Calculations on Si(100)-(2×1), with one H on each dimer atom, after replacing 3.4 H per nm² by Br (1.18 nm² cell) with r²SCAN+rVV10 (remark: from a provisional projection) yield a ⟨ICOHP⟩ of intact Si–Si back bonds, before modification, surface Si sites taking up 1 added Br of -5.35 eV and an ICOHP_avg,after of retained Si–Si back bonds for surface Si coordinated by 1 added Br of -5.33 eV.